a Si dangling bond with mixed back-bonding (two C, one N) near nitrided-SiO2-covered 4H-SiC(11-20) (0.6 Å into the 4H-SiC from interface 1, total charge 0, reaction: Si• + HCl → Si-Cl + H) was studied in LC-ωPBE (remark: one path at one site in one model; the start is hardly a minimum; the reactants have a lower arrangement; the products have a lower arrangement; not checked against measurements), where its reaction energy equals -0.42 eV. SiHCl3 adsorbed on dried amorphous SiO2, with strained, exposed Si and 1.4 free OH per nm² (coverage 0.69 per nm², intact) was studied in ωB97M-V//r²SCAN+rVV10 (remark: the same calculation in r2SCAN+rVV10 missed its lab check; one small patch, and a learned potential made the glass; the surface is metastable, as it has a lower form; at best metastable, as a reacted form is lower in r2SCAN+rVV10), where its adsorption energy E_ads (negative = exothermic) equals -0.64 eV. gas-phase OH⁺ formation via e⁻ + TiF3(OH) → TiF3 + OH⁺ + 2e⁻ was studied in ωB97M-V//ωB97X-D3(BJ) (remark: not checked against measurements), where its 0 K thermochemical threshold energy equals 17.41 eV. missing O atom near the interface of a SiO2 film on Si(110) (d = 0.6 Å from interface 2 into a-SiO2, local coordination 2 × Si) was studied in TASK (remark: one site in one model; not converged with the cell's size; the same calculation in HSE06 missed its lab check), where its effective correlation energy U for defect charge q = +1 equals -2.49 eV.